{"compound": "thermal ALD of Co on Co(0001) from Co(EtCp)2, then O2, then CH3OH", "system": "doses: 10 Pa for 2 s then 100 Pa for 10 s then 100 Pa for 10 s, with 5 s purges", "method": "a mean-field microkinetic model on optB88-vdW//rev-vdW-DF2 (worse than guessing on published processes)", "remark": "this model missed its lab check; the model has no sink for the precursor's carbon, so any that stays limits growth; no sign that the precursor is stable; saturation is unsure, as dense layers rebuild the surface", "highest temperature of the ALD window (scanned from 50 to 400 °C) [°C]": 400}